{"formula": "SrPdGe3", "sg": "I4mm, no. 107", "case": "(112) face", "xc": "RPA, on RPBE's structures", "ΔE_ads of CO at the RPA level [eV]": -0.54}
{"formula": "Sc2Ir6B", "sg": "Fm-3m", "case": "(111) surface, sites: 2", "xc": "RPA, on RPBE's structures", "ΔE_ads of CO at the RPA level [eV]": -2.02}
{"formula": "Sm2Ir2Cd", "sg": "Immm, no. 71", "case": "(112) face", "xc": "RPA, on RPBE's structures", "ΔE_ads of CO at the RPA level [eV]": -1.43}
{"formula": "MoSi2-type Hf2Cu", "sg": "I4/mmm, no. 139", "case": "(001) face", "xc": "RPA, on RPBE's structures", "ΔE_ads of CO at the RPA level [eV]": -2.62}
{"formula": "YPd2Cu2Ag", "sg": "Imm2", "case": "(101) surface, sites: 2", "xc": "RPA, on RPBE's structures", "ΔE_ads of CO at the RPA level [eV]": -0.72}
{"formula": "L12 ScRh3", "case": "(111) face", "xc": "RPA, on RPBE's structures", "ΔE_ads of CO at the RPA level [eV]": -1.86}
{"formula": "CuAu", "sg": "Imma, no. 74", "case": "(001) face, sites: 1", "xc": "RPA, on RPBE's structures", "ΔE_ads of CO at the RPA level [eV]": -0.49}
{"formula": "TiMoC2", "sg": "R-3m, no. 166", "case": "(10-14) face", "xc": "RPA, on RPBE's structures", "ΔE_ads of CO at the RPA level [eV]": -0.08}
{"formula": "Ta5Si3N", "sg": "P63/mcm", "case": "(10-10) surface", "xc": "RPA, on RPBE's structures", "ΔE_ads of CO at the RPA level [eV]": -1.71}
{"formula": "Pt5ZnAl2", "sg": "Cmmm", "case": "(111) surface", "xc": "RPA, on RPBE's structures", "ΔE_ads of CO at the RPA level [eV]": -1.45}
{"formula": "fluorite-type cobalt disilicide", "case": "(111) face, sites: 2", "xc": "RPA, on RPBE's structures", "ΔE_ads of CO at the RPA level [eV]": -1.28}
{"formula": "CeHfNi2", "sg": "Amm2, no. 38", "case": "(001) face", "xc": "RPA, on RPBE's structures", "ΔE_ads of CO at the RPA level [eV]": -1.82}
{"formula": "Ce2Mo2C3", "sg": "C2/m", "case": "(31-1) surface", "xc": "RPA, on RPBE's structures", "ΔE_ads of CO at the RPA level [eV]": -1.44}
{"formula": "YRu2Si2", "sg": "I4/mmm, no. 139", "case": "(001) face", "xc": "RPA, on RPBE's structures", "ΔE_ads of CO at the RPA level [eV]": -0.44}
{"formula": "vanadium", "sg": "Im-3m, no. 229", "case": "(110) face, sites: 2", "xc": "RPA, on RPBE's structures", "ΔE_ads of CO at the RPA level [eV]": -2.38}
{"formula": "Sr2GaSi", "sg": "Amm2, no. 38", "case": "(001) face", "xc": "RPA, on RPBE's structures", "ΔE_ads of CO at the RPA level [eV]": -0.15}
{"formula": "PaIr3", "sg": "Pm-3m", "case": "(111) surface", "xc": "RPA, on RPBE's structures", "ΔE_ads of CO at the RPA level [eV]": -1.69}
{"formula": "Ti3Nb2C4", "sg": "C2/m, no. 12", "case": "(31-2) face", "xc": "RPA, on RPBE's structures", "ΔE_ads of CO at the RPA level [eV]": -2.26}
{"formula": "HfRe2", "sg": "P6_3/mmc, no. 194", "case": "(0001) face", "xc": "RPA, on RPBE's structures", "ΔE_ads of CO at the RPA level [eV]": -2.04}
{"formula": "Ti10Ga3Sb3", "sg": "P-62m", "case": "(10-10) surface", "xc": "RPA, on RPBE's structures", "ΔE_ads of CO at the RPA level [eV]": -2.01}
{"formula": "Ni2TiAl", "sg": "Fm-3m", "case": "(110) surface", "xc": "RPA, on RPBE's structures", "ΔE_ads of CO at the RPA level [eV]": -1.76}
{"formula": "Ti4AlBi2", "sg": "I4/mcm, no. 140", "case": "(110) face", "xc": "RPA, on RPBE's structures", "ΔE_ads of CO at the RPA level [eV]": -3.20}
{"formula": "LuCoC2", "sg": "Amm2", "case": "(111) surface", "xc": "RPA, on RPBE's structures", "ΔE_ads of CO at the RPA level [eV]": -1.96}
{"formula": "Ti2GaSi3", "sg": "Amm2, no. 38", "case": "(113) face", "xc": "RPA, on RPBE's structures", "ΔE_ads of CO at the RPA level [eV]": -1.02}